vdW-DF2 run on Al3CuLiNiZr3 in #190, under 3 GPa finished: electronic density of states near the Fermi level (within about 0.4 eV) = 0.661 states/eV per atom
r2SCAN meta-GGA run on Zn2Ge2PAs3 in Amm2 finished: electronic density of states near the Fermi level (within about 0.4 eV) = 0.140 states/eV per atom, relative energy vs. C2 ordering = 72.30 meV/atom
r2SCAN meta-GGA run on InTi4As3 in #194 finished: electronic density of states near the Fermi level (within about 0.4 eV) = 0.646 states/eV per atom, polycrystalline shear modulus in the Voigt-Reuss-Hill approximation = 59.78 GPa, E_Hill = 151.5 GPa, single-crystal elastic constant C11 = 168.8 GPa, single-crystal elastic constant C12 = 70.71 GPa, single-crystal elastic constant C13 = 82.99 GPa
DFT (PBEsol) run on Zn6Zr3HfSc2 in #107, (001) plane strained biaxially by -2% finished: electronic density of states near the Fermi level (within about 0.4 eV) = 0.759 states/eV per atom, energy difference ΔE with respect to the unstrained lattice = 2.620 meV/atom, average in-plane normal stress (+ tensile, − compressive) = -1.183 GPa
DFT-LDA run on Sn3Pd2Ni6Sb in #25, +1% [001] uniaxial strain finished: electronic density of states near the Fermi level (within about 0.4 eV) = 0.658 states/eV per atom
DFT-LDA run on Au3Ge in #140, under 9 GPa finished: electronic density of states near the Fermi level (within about 0.4 eV) = 0.368 states/eV per atom
HLE17 run on TaSi5C6 in P-4m2 finished: electronic density of states near the Fermi level (within about 0.4 eV) = 0.246 states/eV per atom
DFT-LDA run on AuPdV2S4 in #149 finished: electronic density of states near the Fermi level (within about 0.4 eV) = 0.485 states/eV per atom
DFT (PBEsol) run on Sn2FeBa3O9 in #164 finished: electronic density of states near the Fermi level (within about 0.4 eV) = 0.129 states/eV per atom, spin polarization near EF = 44.45 %, highest spin moment of any atom = 3.043 μ_B
BEEF-vdW run on Ni3PdCo3Fe7 in #99 finished: electronic density of states near the Fermi level (within about 0.4 eV) = 0.911 states/eV per atom, spin polarization near EF = -59.19 %, highest spin moment of any atom = 2.760 μ_B
BEEF-vdW run on WMo4Si3 in I4/mcm finished: electronic density of states near the Fermi level (within about 0.4 eV) = 0.676 states/eV per atom
WC run on Co6NiTi in #139 finished: electronic density of states near the Fermi level (within about 0.4 eV) = 1.112 states/eV per atom, spin polarization near EF = -52.30 %, highest spin moment of any atom = 1.415 μ_B